MACE-MPA-0 (machine-learned potential) gives SnSi6Ge5 (space group P1, No. 1) a heat of formation of 0.23 eV atom⁻¹.